Calculations on Be on Ga's site next to interstitial H in CuAu-I ordered InGaAs2 [P-4m2] (In and Ga in alternate (001) planes (the real alloy is mostly random), charge 0, Cs symmetry) with PBEsol at r2SCAN's lattice (remark: the cell may be too small) yield a length of the H–As bond at the defect center in a supercell of 64 lattice sites with single-k-point sampling of 1.562 Å and a length of the Be–H bond at the defect center in a supercell of 64 lattice sites with single-k-point sampling of 1.839 Å.